{"formula": "LiSrAsO₄", "sg": "#173", "xc": "r2SCAN, of the electrons alone, at long wavelengths", "birefringence": 0.019, "refractive index": 1.686}
{"formula": "CuPdO2", "sg": "Pmmm", "case": "temperature: 300", "xc": "Boltzmann equation in PET-MAD, on a structure that the potential relaxed and DFT didn't", "mean lattice thermal conductivity at 300 K by the Boltzmann equation in a learned potential [W/(m K)]": 41.26, "lattice thermal conductivity in its best direction at 300 K by the Boltzmann equation in a learned potential [W/(m K)]": 57.89, "lattice thermal conductivity in its worst direction at 300 K by the Boltzmann equation in a learned potential [W/(m K)]": 31.26, "ratio of the best direction's lattice thermal conductivity to the worst's at 300 K by the Boltzmann equation in a learned potential": 1.85, "mean lattice thermal conductivity with one isotope of each element at 300 K by the Boltzmann equation in a learned potential [W/(m K)]": 43.80, "mean width of the phonons, as a share of their frequency, at 300 K by the Boltzmann equation in a learned potential [%]": 0.85}
{"formula": "HfW2O8", "sg": "C2/c", "case": "(010) surface", "xc": "r²SCAN", "ionization potential [eV]": 9.19}
{"formula": "GaGe₂Si₄As", "sg": "#12", "xc": "r²SCAN", "shear modulus [GPa]": 59, "Young's modulus [GPa]": 141}
{"formula": "dilithium oxalate (Li₂C₂O₄)", "sg": "#14", "xc": "HSE06, on the structure from r2SCAN", "electronic permittivity in HSE06": 2.53}
{"formula": "HfZrOsPdSb2", "sg": "Pmm2", "xc": "r²SCAN", "density [g/cm³]": 10.59, "energy above competing phases [meV/atom]": 3, "cohesive energy [eV/atom]": 5.67}
{"formula": "Na₃Se₄ (sodium selenide)", "sg": "#6", "xc": "r2SCAN+rVV10", "magnetic moment [μB/atom]": 0.00}
{"formula": "Rb₂TaNbO₆ (rubidium tantalum niobium oxide)", "sg": "#160", "xc": "r²SCAN", "density [g/cm³]": 6.66, "cohesive energy [eV/atom]": 6.06}
{"formula": "Ge2SbTe2", "sg": "R3m", "xc": "HSE06", "computed least direct gap [eV]": 0.60}
{"formula": "Zn₃WN₄ (zinc tungsten nitride)", "sg": "#215", "xc": "r²SCAN", "density [g/cm³]": 7.47, "energy above competing phases [meV/atom]": 28, "cohesive energy [eV/atom]": 4.33}
{"formula": "TiTaO₄ (titanium tantalum oxide)", "sg": "#26", "case": "(010) surface", "xc": "PBEsol", "work function [eV]": 4.08}
{"formula": "Cd3SiAs6", "sg": "Pnn2", "xc": "Meep, on r2SCAN+rVV10 with the gap of HSE06", "wire-grid extinction ratio at 365 nm [dB]": 28.2, "wire-grid transmittance at 365 nm [%]": 66}
{"formula": "RbPbAt₃", "sg": "#161", "xc": "r2SCAN with spin-orbit coupling", "spin splitting at the conduction edge in r2SCAN [meV]": 129, "linear coefficient of the conduction edge's spin splitting in r2SCAN [eV Å]": 2.13, "share of Rashba's pattern in the conduction edge's spins in r2SCAN [%]": 100, "share of the conduction edge's spins on one axis in r2SCAN [%]": 50, "overall share of the conduction edge's spins on one axis in r2SCAN [%]": 50, "valley splitting of the valence edge in r2SCAN [meV]": 0.000}
{"formula": "Hf₂Te₃ (hafnium telluride)", "sg": "#160", "case": "(0001) surface", "xc": "r2SCAN+rVV10", "surface energy [J/m2]": 0.16}
{"formula": "SiB2S3", "sg": "Im-3", "xc": "r²SCAN", "formation energy [eV/atom]": -0.56}
{"formula": "Mo₂O₃(PO₄)₂", "sg": "#8", "xc": "r2SCAN+U", "computed band gap [eV]": 1.99}
{"formula": "GaN3", "sg": "P-43m", "xc": "HSE06", "computed band gap [eV]": 4.42}
{"formula": "NiCuAl₂ intermetallic", "sg": "#123", "xc": "PBEsol", "computed band gap [eV]": 0.00}
{"formula": "GeRu3O8", "sg": "Pmmm", "xc": "SCAN", "magnetic moment [μB/atom]": 0.00}
{"formula": "ScGa₃O₆ (scandium gallium oxide)", "sg": "#146", "case": "carriers: electrons", "xc": "PBEsol, with HSE06's band energies", "electron mobility from full matrix elements, along the best axis [cm²/(V s)]": 290, "electron mobility in the basal plane, where the crystal is tetragonal, trigonal or hexagonal [cm²/(V s)]": 290, "electron mobility along c, where the crystal is tetragonal, trigonal or hexagonal [cm²/(V s)]": 240, "weighted electron mobility, the mobility times the density-of-states mass to the power 3/2 [cm²/(V s)]": 52, "momentum relaxation time of electrons [fs]": 53, "size of the Seebeck coefficient with 10¹⁸ electrons per cm³, by that model [μV/K]": 300}
{"formula": "niobium monoarsenide (NbAs)", "sg": "#109", "xc": "r²SCAN", "mean absorption of a small sphere in water from 400 to 700 nm [μm² per μm³]": 10.7}
{"formula": "ZnBe₅Pd₂Te₈ (zinc beryllium palladium telluride)", "sg": "#115", "case": "temperature: 300", "xc": "Boltzmann equation in PET-MAD, on a structure that the potential relaxed and DFT didn't", "share of the lattice thermal conductivity that is tunnelling between modes at 300 K by the Boltzmann equation in a learned potential [%]": 1.06, "share of the heat-carrying phonons' scattering that is by four-phonon collisions at 300 K by the Boltzmann equation in a learned potential [%]": 9.1, "free path beyond which half of the heat is carried at 300 K by the Boltzmann equation in a learned potential [nm]": 55.8, "lattice thermal conductivity along a at 300 K by the Boltzmann equation in a learned potential [W/(m K)]": 16.38, "lattice thermal conductivity along b at 300 K by the Boltzmann equation in a learned potential [W/(m K)]": 16.38, "lattice thermal conductivity along c at 300 K by the Boltzmann equation in a learned potential [W/(m K)]": 4.30}
{"formula": "MgZn7O8", "sg": "P3m1", "xc": "HSE06", "formation energy [eV/atom]": -1.69}
{"formula": "tetragonal BaTiO3", "sg": "P4mm", "lab value": "electronic permittivity = 5.8 (square of refractive index)", "xc": "r2SCAN+rVV10 with independent particles and HSE06's gap", "Abbe number": 19.9, "spread of the onset of absorption between polarisations [eV]": 0.41, "electronic permittivity by independent particles": 5.07, "limiting solar efficiency of a film 500 nm thick [%]": 0.5, "absorption coefficient at 589 nm [per μm]": 0.00}
{"formula": "NdZn₂Ge₂ (neodymium zinc germanide)", "sg": "#139", "xc": "r²SCAN", "bulk modulus [GPa]": 82}
{"formula": "NbSbO₅", "sg": "#74", "xc": "HSE06", "magnetic moment [μB/atom]": 0.00}
{"formula": "(HXe)(CN)", "sg": "#160", "xc": "HSE06", "computed band gap [eV]": 4.94}
{"formula": "Pb₃Sb₄O₉", "sg": "#146", "xc": "r²SCAN", "shear modulus [GPa]": 8, "Young's modulus [GPa]": 21}
{"formula": "Al₂CrMoO₆ (aluminum chromium molybdenum oxide)", "sg": "#164", "xc": "r2SCAN+U", "volume [Å³/atom]": 10.0}
{"formula": "lanthanum manganese oxide (LaMnO₃)", "sg": "#62", "lab value": "density = 6.89 g/cm³ (pseudocubic distorted perovskite, calculated from crystal structure), cohesive energy = 6.084 eV per atom (perovskite)", "xc": "r²SCAN", "density [g/cm³]": 6.68, "energy above competing phases [meV/atom]": -31, "cohesive energy [eV/atom]": 6.15, "states at Fermi level [per eV per atom]": 0.09}
{"formula": "Sb₂TeSe₂", "sg": "#160", "xc": "r²SCAN", "formation energy [eV/atom]": -0.23}
{"formula": "Ag₂Be₆ScAlO₁₀", "sg": "#164", "xc": "r²SCAN", "bulk modulus [GPa]": 187}